Calculated properties

## CuAl2-type AgIn2, Cd-on-Ag substitution (Cd_Ag), on 1 of 8 sublattice sites
PBEsol results
density of states within about 0.4 eV of the Fermi level: 0.382 states/eV per atom

## Ba5Au2Ga (space group No. 140), neutral vacancy on the Ga sublattice (V_Ga), calculated in a cell of 32 atoms
HSE06 results
density of states within about 0.4 eV of the Fermi level: 0.863 states/eV per atom

## HfZrN2 (space group No. 187), neutral vacancy on the N sublattice (V_N), calculated in a cell of 48 atoms
AM05 results
density of states within about 0.4 eV of the Fermi level: 0.281 states/eV per atom

## NbMoWSSe5 (space group No. 8)
GFN1-xTB (tight binding) results
density of states within about 0.4 eV of the Fermi level: 0.526 states/eV per atom
energy of mixing from NbMo2SSe5 and NbW2SSe5 in the Cm structure: -11.03 meV/atom

## LaCuCoP2 (space group No. 119), Lu-on-La substitution (Lu_La), on 1 of 5 sublattice sites
r²SCAN results
remark: doubtful: it relaxed to a cell whose proportions differ from the given one's by over 8%
density of states within about 0.4 eV of the Fermi level: 0.661 states/eV per atom

## Ru5CuAl6 (space group Immm), neutral O interstitial, 24-atom cell
AM05 results
density of states within about 0.4 eV of the Fermi level: 0.473 states/eV per atom

## LuPt2Si2 (space group P4/nmm), Hf substituting for Lu, 1 in 8
N12 results
density of states within about 0.4 eV of the Fermi level: 0.439 states/eV per atom

## Cs2Ag2CrTe4 (space group No. 12)
r2SCAN+rVV10 results
density of states within about 0.4 eV of the Fermi level: 0.375 states/eV per atom
spin polarisation near the Fermi level: 13.89 %
largest spin moment on one atom: 3.366 μB

## ZrTaSn2Se8 (space group No. 10), neutral vacancy on the Sn sublattice (V_Sn), calculated in a cell of 36 atoms
r2SCAN+D3(BJ) results
remark: doubtful: the cell, or its vacuum, may be too small for this result
density of states within about 0.4 eV of the Fermi level: 0.197 states/eV per atom

## Ba2Au4In3Sb (space group No. 115), neutral vacancy on the Ba sublattice (V_Ba), calculated in a cell of 30 atoms
HSE06 results
density of states within about 0.4 eV of the Fermi level: 0.403 states/eV per atom

## Ti4VAl2C3 (space group R3m), Si substituting for C (site 2 of 3), 1 in 12
HISS results
density of states within about 0.4 eV of the Fermi level: 0.306 states/eV per atom

## WAs2 (space group C2/m), Br substituting for As (6-fold site), 4.17% Br
rev-vdW-DF2 results
density of states within about 0.4 eV of the Fermi level: 0.473 states/eV per atom

## Rh2In9 (space group No. 14)
HISS results
density of states within about 0.4 eV of the Fermi level: 0.248 states/eV per atom

## Sc3Zr (space group No. 187)
vdW-DF-cx results
density of states within about 0.4 eV of the Fermi level: 1.629 states/eV per atom

## Ni3InSn2 (space group No. 191), Ga-on-In substitution (Ga_In), on 1 of 6 sublattice sites
HSE06 results
density of states within about 0.4 eV of the Fermi level: 0.280 states/eV per atom

## Ba2Au3Sn4Ge (space group P-4m2), neutral Sn vacancy (site 2 of 3), 30-atom cell
HSE06 results
density of states within about 0.4 eV of the Fermi level: 0.336 states/eV per atom